[HSE06 on r2SCAN geometries] InGaZnO₄ (amorphous), O atom (bonded to 1 Ga and 2 Zn; 2.97 Å from the defect) at interstitial H (charge +1; as a hydroxyl; nearest metals Ga at 2.4 Å, In at 2.6 Å, Ga at 2.8 Å, Ga at 2.9 Å and Zn at 3.0 Å) (remark: such values missed their lab check; a learned potential made the glass; includes a lasting rearrangement of the glass): ¹⁷O C_Q = 5.22 MHz